First-principles data

cubic Y2O3 (Ia-3), Ca migration by the interstitial mechanism, path: the lowest for long-range travel, charge +2 by r²SCAN (remark: a rival form or path lies close; not checked against measurements) => energy barrier to migration with the cell volume changed hydrostatically by -1.5% 1.728 eV, energy barrier to migration with the cell volume changed hydrostatically by +1.5% 1.572 eV, diffusion barrier with -2% equibiaxial strain applied in the (001) plane (most favourable orientation) 1.542 eV, migration energy at -1% strain under uniaxial stress along [110], most favorable orientation 1.593 eV, migration energy at +1% strain under uniaxial stress along [110], most favorable orientation 1.495 eV